When the reaction Ru(EtCp)(dmpd)* → Ru(EtCp)* + dmpd* on Ru(10-15) (dmpd: 2,4-dimethylpentadienyl) is calculated with harmonic transition-state theory on optB88-vdW//rev-vdW-DF2 (remark: the same calculation in rev-vdW-DF2 missed its lab check on barriers), the log10 of the forward rate constant in s⁻¹ at 200 °C is 11.6, the log10 of the forward rate constant in s⁻¹ at 300 °C is 11.8 and the log10 of the forward rate constant in s⁻¹ at 400 °C is 12.0. We ran harmonic transition-state theory on rev-vdW-DF2 on transfer of the CF₃C(O)CC(CF₃)O ligand from adsorbed Rh(CF₃C(O)CC(CF₃)O) to the Rh(100) surface, giving Rh* and CF₃C(O)CC(CF₃)O* (remark: this method missed its lab check on barriers; a bond is so stretched that an adsorbate may be little more than its pieces; a ligand is bound by another atom than usual) and found that its log10 of the forward rate constant in s⁻¹ at 200 °C is 5.1, its log10 of the forward rate constant in s⁻¹ at 300 °C is 6.4 and its log10 of the forward rate constant in s⁻¹ at 400 °C is 7.4. We ran harmonic transition-state theory on RPBE//rev-vdW-DF2 on the reaction Ir(CH2CHCHCH2)(Cp)* → Ir(cyclo[CCHCHCHCH])(CH2CHCHCH2)* + H* on Ir(211) precovered with 1.6 (Cp) per nm² (1.82 nm² cell) (remark: the barrier may be too high, as the path starts above the reactants' lowest state; may be too fast, as any rise to the separated fragments isn't counted) and found that its log10 of the forward rate constant in s⁻¹ at 200 °C is -7.1, its log10 of the forward rate constant in s⁻¹ at 300 °C is -3.8, its log10 of the forward rate constant in s⁻¹ at 400 °C is -1.5 and its log10 of the reactive sticking probability at 300 °C, assuming no blocking by the layer is -9.4.